DFT results

Compound & Case & Method & Remark & Packing density with the lowest energy per molecule among 3.94, 4.51 and 5.26 [molecules/nm²] \\
\hline
(100) face of bare copper & ordered monolayer of the phosphonic acid C12H11O3P (R-PO(OH)2 → RPO3H* + ½ H2, R = biphenyl-4-yl) & BEEF-vdW on rev-vdW-DF2 geometries & this kind of calculation missed its lab check; at one density or more, a proton has passed between the heads, so the equation gives their average form & 3.94 \\